{"compound": "Y2O2(CN2)", "space_group": "P-3m1", "method": "DD-r2SCANH with spin-orbit coupling", "excess of the least direct gap over the band gap by DD-r2SCANH [eV]": 0.00}
{"compound": "Be2Sn3Se3S3Br4", "space_group": "P2/m", "method": "DD-r2SCANH with spin-orbit coupling", "excess of the least direct gap over the band gap by DD-r2SCANH [eV]": 0.18}
{"compound": "Pb2CdS3", "space_group": "P-3m1", "method": "DD-r2SCANH with spin-orbit coupling", "excess of the least direct gap over the band gap by DD-r2SCANH [eV]": 0.01}
{"compound": "enargite-type Cu3PS4", "method": "DD-r2SCANH with spin-orbit coupling", "excess of the least direct gap over the band gap by DD-r2SCANH [eV]": 0.09}
{"compound": "CaAl2SiN4", "space_group": "P3121", "method": "DD-r2SCANH", "excess of the least direct gap over the band gap by DD-r2SCANH [eV]": 0.03}
{"compound": "La2O2Te", "space_group": "I4/mmm", "method": "DD-r2SCANH with spin-orbit coupling", "excess of the least direct gap over the band gap by DD-r2SCANH [eV]": 0.16}
{"compound": "hexagonal YGaO3", "space_group": "P63cm", "method": "DD-r2SCANH with spin-orbit coupling", "excess of the least direct gap over the band gap by DD-r2SCANH [eV]": 0.03}
{"compound": "BiGaWO6", "space_group": "P31c", "method": "DD-r2SCANH with spin-orbit coupling", "excess of the least direct gap over the band gap by DD-r2SCANH [eV]": 0.10}
{"compound": "2H-GaS", "method": "DD-r2SCANH with spin-orbit coupling", "excess of the least direct gap over the band gap by DD-r2SCANH [eV]": 0.31}
{"compound": "Pb2CoTaO6", "space_group": "Fm-3m", "method": "DD-r2SCANH with spin-orbit coupling", "excess of the least direct gap over the band gap by DD-r2SCANH [eV]": 0.00}
{"compound": "Ag3Al5S9", "space_group": "Cc", "method": "DD-r2SCANH with spin-orbit coupling", "excess of the least direct gap over the band gap by DD-r2SCANH [eV]": 0.12}
{"compound": "Tl2TiO3", "space_group": "Pnma", "method": "DD-r2SCANH with spin-orbit coupling", "excess of the least direct gap over the band gap by DD-r2SCANH [eV]": 0.04}